Calculated properties

ZnPbO2 in P4mm by rev-vdW-DF2 => a 4.009 Å, lattice parameter c 4.073 Å, crystal density 7.726 g/cm³, mean NN distance 2.118 Å, shortest Pb nearest-neighbour distance 2.374 Å, distance from lead to the furthest atom in its first coordination sphere 2.374 Å
β-NaS in P63/mmc, +3% biaxial strain in the (0001) plane, other dimensions held by DFT (PBEsol) => energy difference ΔE with respect to the unstrained lattice 8.891 meV per atom, mean in-plane normal stress in the tension-positive convention 2.047 GPa
Cr4ZrVC4 in C2/m by DFT (PBE) => average distance from the Zr site to its 6 nearest neighbors 2.254 Å
Na2Mg2CTe in Pmm2 by DFT (PBEsol) => mean atomic volume 24.0 Å³ per atom